Within r2SCAN+rVV10 with independent particles and HSE06's gap, InI in Cmcm (geometry: r2SCAN-rVV10) (remark: at long wavelengths) is found to have a n of 2.99 and a birefringence of 0.239. 1:2 ordered perovskite Ba3MgTa2O9 was studied in DFT-PBEsol, where its static dielectric constant ε0 equals 31. Measurements on it find a static permittivity of 24.2 (ceramic, microwave frequency).